{"formula": "Hf4Ga3Si5", "sg": "Cm", "xc": "GGA-PBEsol", "lowest optical phonon frequency at Γ (imaginary shown as negative) [cm⁻¹]": 86.66}
{"formula": "HfTiPd2W2", "sg": "Imm2", "case": "+0.75% uniaxial strain along [010]", "xc": "GGA-PBEsol", "calculated VBM–CBM gap [eV]": 0.00}